{"compound": "CsNdO2", "space_group": "R-3m", "system": "at 8 GPa", "method": "r2SCAN meta-GGA", "highest spin magnetic moment among all atomic sites [Bohr magnetons]": 2.896}
{"compound": "LiFeF6", "space_group": "R-3, No. 148", "system": "on the lattice of LiOsF6", "method": "DFT (PBEsol)", "remark": "doubtful: two programs disagree under PBEsol", "highest spin magnetic moment among all atomic sites [Bohr magnetons]": 2.217}
{"compound": "RuNO2F6", "space_group": "Cmmm, No. 65", "system": "at 4.5 GPa", "method": "HSE06+D3(BJ)", "highest spin magnetic moment among all atomic sites [Bohr magnetons]": 1.865}
{"compound": "BeCuF4", "space_group": "P2_1/c, No. 14", "method": "DFT (PBEsol)", "highest spin magnetic moment among all atomic sites [Bohr magnetons]": 0.731}
{"compound": "OsHBr6", "space_group": "C2/m, No. 12", "system": "at 4 GPa", "method": "r²SCAN+SOC", "highest spin magnetic moment among all atomic sites [Bohr magnetons]": 1.597, "magnitude of the largest atomic orbital magnetic moment [Bohr magnetons]": 0.035}
{"compound": "Rb2VCl3F", "space_group": "Immm, No. 71", "system": "+0.8% uniaxial strain along [001]", "method": "r²SCAN+D3(BJ)", "remark": "not the ground state", "highest spin magnetic moment among all atomic sites [Bohr magnetons]": 2.396, "strain energy [meV per atom]": 0.277, "σ (uniaxial, tension positive) [GPa]": 0.443}
{"compound": "Gd2Si2O7", "space_group": "C2/m, No. 12", "system": "at 20 GPa", "method": "HSE06 hybrid DFT", "highest spin magnetic moment among all atomic sites [Bohr magnetons]": 6.906}
{"compound": "Ni2TaPO7", "space_group": "Cm, No. 8", "method": "OFR2", "remark": "not the ground state", "highest spin magnetic moment among all atomic sites [Bohr magnetons]": 1.654}